compound	space group	method	total (electronic + ionic) dielectric constant
RbLiCl$_2$	P4/nmm	GGA-PBEsol	7
PbSn$_2$ZnSe$_3$S	Cm	r²SCAN	22